DFT results

Mn7 O12 Si1 (I41/acd)
functional: PBE0
site-resolved spin magnetic moment of Mn: 4.27 μ_B

rhodochrosite (MnCO3)
functional: vdW-DF-cx
site-resolved spin magnetic moment of Mn: 4.15 μ_B
expt.: ordered moment 5 μB (calcite, for Mn)